Calculated properties

With the Bethe-Salpeter equation (on r2SCAN's bands), we obtain for KMgHF2 [P4/mmm] a lowest singlet exciton binding energy from the Bethe–Salpeter equation of 1.512 eV, a splitting between the lowest singlet and the lowest bright exciton of 0.000 meV, an offset above S1 of the lowest singlet exciton that is not optically dark of 0.000 meV, a total oscillator strength per unit volume of the lowest-energy bright exciton of 7.04 per nm³, an oscillator strength f of the lowest-energy bright exciton, maximized over light polarization of 21.1 per nm³ and a singlet–triplet energy gap ΔEST of 1058.4 meV.
With the Bethe-Salpeter equation (on r2SCAN's bands), we obtain for Na3NbO4 (sodium orthoniobate) [I-43m] a lowest singlet exciton binding energy from the Bethe–Salpeter equation of 1.929 eV, a singlet–triplet energy gap ΔEST of 517.8 meV, an offset above S1 of the lowest singlet exciton that is not optically dark of 164 meV and a splitting between the lowest singlet and the lowest bright exciton of 460 meV.
Calculations on KMoSbO5 [P21/c] with the Bethe-Salpeter equation (on r2SCAN's bands) yield a lowest singlet exciton binding energy from the Bethe–Salpeter equation of 1.310 eV, a singlet–triplet energy gap ΔEST of 352.1 meV, an oscillator strength f of the lowest-energy bright exciton, maximized over light polarization of 2.7 per nm³, a total oscillator strength per unit volume of the lowest-energy bright exciton of 0.89 per nm³, an offset above S1 of the lowest singlet exciton that is not optically dark of 169 meV and a splitting between the lowest singlet and the lowest bright exciton of 169 meV.
Calculations on matlockite-type calcium fluorobromide with the Bethe-Salpeter equation (on r2SCAN's bands) yield a lowest singlet exciton binding energy from the Bethe–Salpeter equation of 0.778 eV, a splitting between the lowest singlet and the lowest bright exciton of 121 meV, an offset above S1 of the lowest singlet exciton that is not optically dark of 121 meV, a total oscillator strength per unit volume of the lowest-energy bright exciton of 7.66 per nm³, an oscillator strength f of the lowest-energy bright exciton, maximized over light polarization of 11.5 per nm³ and a singlet–triplet energy gap ΔEST of 81.0 meV.
With the Bethe-Salpeter equation (on r2SCAN's bands), we obtain for ordered Sn0.5Ge0.5F3 [R-3] a lowest singlet exciton binding energy from the Bethe–Salpeter equation of 1.018 eV, a splitting between the lowest singlet and the lowest bright exciton of 0.000 meV, an offset above S1 of the lowest singlet exciton that is not optically dark of 0.000 meV, a total oscillator strength per unit volume of the lowest-energy bright exciton of 6.58 per nm³, an oscillator strength f of the lowest-energy bright exciton, maximized over light polarization of 19.7 per nm³ and a singlet–triplet energy gap ΔEST of 1377.5 meV.
Calculations on RbK2TbV2O8 [P-3m1] with the Bethe-Salpeter equation (on r2SCAN's bands) yield a lowest singlet exciton binding energy from the Bethe–Salpeter equation of 2.316 eV, a singlet–triplet energy gap ΔEST of 364.9 meV, an offset above S1 of the lowest singlet exciton that is not optically dark of 147 meV and a splitting between the lowest singlet and the lowest bright exciton of 147 meV.
Calculations on SiO(SeO3) [P21/c] with the Bethe-Salpeter equation (on r2SCAN's bands) yield a lowest singlet exciton binding energy from the Bethe–Salpeter equation of 2.590 eV, a singlet–triplet energy gap ΔEST of 712.8 meV, an oscillator strength f of the lowest-energy bright exciton, maximized over light polarization of 1.8 per nm³, a total oscillator strength per unit volume of the lowest-energy bright exciton of 0.61 per nm³, an offset above S1 of the lowest singlet exciton that is not optically dark of 0.000 meV and a splitting between the lowest singlet and the lowest bright exciton of 0.000 meV.
Calculations on K2(NO3)(N3) [Pmc21] with the Bethe-Salpeter equation (on r2SCAN's bands) yield a lowest singlet exciton binding energy from the Bethe–Salpeter equation of 2.972 eV, an offset above S1 of the lowest singlet exciton that is not optically dark of 2528 meV and a singlet–triplet energy gap ΔEST of 412.5 meV.
Calculations on BiOF2 [P-1] with the Bethe-Salpeter equation (on r2SCAN's bands) yield a lowest singlet exciton binding energy from the Bethe–Salpeter equation of 0.648 eV, a singlet–triplet energy gap ΔEST of 286.9 meV, an oscillator strength f of the lowest-energy bright exciton, maximized over light polarization of 6.8 per nm³, a total oscillator strength per unit volume of the lowest-energy bright exciton of 2.27 per nm³, an offset above S1 of the lowest singlet exciton that is not optically dark of 0.000 meV and a splitting between the lowest singlet and the lowest bright exciton of 0.000 meV.
Calculations on SrCaBr2F2 [P4mm] with the Bethe-Salpeter equation (on r2SCAN's bands) yield a lowest singlet exciton binding energy from the Bethe–Salpeter equation of 0.671 eV, a splitting between the lowest singlet and the lowest bright exciton of 81 meV, an offset above S1 of the lowest singlet exciton that is not optically dark of 28 meV, a total oscillator strength per unit volume of the lowest-energy bright exciton of 5.20 per nm³, an oscillator strength f of the lowest-energy bright exciton, maximized over light polarization of 7.8 per nm³ and a singlet–triplet energy gap ΔEST of 115.5 meV.
With the Bethe-Salpeter equation (on r2SCAN's bands), we obtain for Y4CoSc3W4O24 [P1] a lowest singlet exciton binding energy from the Bethe–Salpeter equation of 1.620 eV, an offset above S1 of the lowest singlet exciton that is not optically dark of 1320 meV and a singlet–triplet energy gap ΔEST of 644.8 meV.
With the Bethe-Salpeter equation (on r2SCAN's bands), we obtain for As3Cl7 [P-1] a lowest singlet exciton binding energy from the Bethe–Salpeter equation of 1.759 eV, an offset above S1 of the lowest singlet exciton that is not optically dark of 429 meV and a singlet–triplet energy gap ΔEST of 1407.6 meV.
With the Bethe-Salpeter equation (on r2SCAN's bands), we obtain for KSbO2 [Pbcm] (gap: G0W0) a lowest singlet exciton binding energy from the Bethe–Salpeter equation of 1.006 eV, a splitting between the lowest singlet and the lowest bright exciton of 0.000 meV, an offset above S1 of the lowest singlet exciton that is not optically dark of 0.000 meV, a total oscillator strength per unit volume of the lowest-energy bright exciton of 1.62 per nm³, an oscillator strength f of the lowest-energy bright exciton, maximized over light polarization of 4.9 per nm³ and a singlet–triplet energy gap ΔEST of 342.5 meV.
Calculations on HgSO4 (mercuric sulfate) [Pmn21] with the Bethe-Salpeter equation (on r2SCAN's bands) yield a lowest singlet exciton binding energy from the Bethe–Salpeter equation of 0.424 eV, an offset above S1 of the lowest singlet exciton that is not optically dark of 367 meV and a singlet–triplet energy gap ΔEST of 62.5 meV.
With the Bethe-Salpeter equation (on r2SCAN's bands), we obtain for (BF3)(SOF2)(CF4)2 [P1] (gap: G0W0) a lowest singlet exciton binding energy from the Bethe–Salpeter equation of 5.122 eV, a splitting between the lowest singlet and the lowest bright exciton of 0.000 meV, an offset above S1 of the lowest singlet exciton that is not optically dark of 0.000 meV, a total oscillator strength per unit volume of the lowest-energy bright exciton of 0.12 per nm³, an oscillator strength f of the lowest-energy bright exciton, maximized over light polarization of 0.4 per nm³ and a singlet–triplet energy gap ΔEST of 1346.0 meV.
Calculations on Bi2Zn3O6 [I-43m] (gap: G0W0) with the Bethe-Salpeter equation (on r2SCAN's bands) yield a lowest singlet exciton binding energy from the Bethe–Salpeter equation of 0.336 eV, an energy spacing from the lowest singlet (S1) to the first bright excitonic state of 111 meV, an offset above S1 of the lowest singlet exciton that is not optically dark of 111 meV, a total oscillator strength per unit volume of the lowest-energy bright exciton of 1.87 per nm³ and an oscillator strength f of the lowest-energy bright exciton, maximized over light polarization of 1.9 per nm³.